Computed values

Within HSE06, the (001) surface of Sc3SeS2 (Immm) (11.1 Å film) is found to have an E_vac − EF of 2.81 eV.

Within LDA, a (10-11)-oriented surface of La2Pd6Zn (#164) (thickness t = 7.6 Å) is found to have an E_vac − EF of 3.26 eV.

Within HSEsol+SOC, a (110)-oriented surface of IrPtRh2 (#123) (thickness t = 9.6 Å) is found to have an E_vac − EF of 5.50 eV.

Within HSE03, the (010) surface of LaRu2B2 (Fddd) (9.1 Å film) is found to have an E_vac − EF of 3.93 eV.